DFT results

1. H-occupied O vacancy in amorphous Ga-Zn oxide with Ga:Zn = 1:1, averaged over sites: HSE06 (relaxed in HSE06) + transition-state theory with r2SCAN prefactors (remark: a learned potential made the glass; not checked against measurements) common logarithm of the jump frequency in s⁻¹, lowest-barrier step from H on a metal to a hydroxyl group, charge +1, 100 °C -4.9, common logarithm of the jump frequency in s⁻¹, lowest-barrier step from H on a metal to a hydroxyl group, charge +1, 250 °C 0.3, common logarithm of the jump frequency in s⁻¹, lowest-barrier step from H on a metal to a hydroxyl group, charge +1, 400 °C 3.2